Compound	Symmetry	Case	Method	Remark	Result
α-Al2O3	R-3c	complex formed by nitrogen replacing oxygen and carbon replacing oxygen, charge +1, spin 1, about C1 symmetry, nucleus: Al with 5 O at 1.84 to 2.00 Å and 1 C at 2.14 Å, 2.14 Å from the atom with the most spin	HSE06	the ground state is unsure	N↑ − N↓ in the atom's Voronoi cell 0.078 electrons; local s-channel spin population (PAW-sphere projection) 0.013 electrons; l = 1 component of the spin population in the atom's PAW sphere 0.024 electrons; d contribution to the site's PAW-sphere spin magnetisation 0.013 electrons
Si-I	-	complex formed by substitutional antimony and substitutional carbon, charge 0, spin 1/2, about C3v symmetry, nucleus: Si with 4 Si at 2.36 Å, 8.08 Å from the atom with the most spin, mean of 3 alike	DD-PBE0 on HSE06 geometries	-	N↑ − N↓ in the atom's Voronoi cell 0.015 electrons
zincblende InP	-	phosphorus vacancy, charge 0, spin 1/2, about D2d symmetry, nucleus: P with 4 In at 2.56 to 2.65 Å, 2.65 Å from the atom with the most spin, mean of 4 alike	PBEsol on HSE06 geometries	this charge is never the stable one; a mean over unlike nuclei or directions	N↑ − N↓ in the atom's Voronoi cell -0.002 electrons
diamond (C)	-	complex formed by hydrogen at an interstitial site and a lattice vacancy, charge 0, spin 3/2, about C3v symmetry, nucleus: C with 4 C at 1.54 Å, 2.52 Å from the atom with the most spin, mean of 3 alike, the lower in isotropic coupling's size of 2 such	r²SCAN on HSE06 geometries	a state with opposed spins is lower; not HSE06's ground state	N↑ − N↓ in the atom's Voronoi cell 0.015 electrons